Computed values

| Crystal | Space group | Method | Formation energy [eV/atom] |
|---|---|---|---|
| Ca1 Rh2 Si2 | I4/mmm | r2SCAN | -1.0 |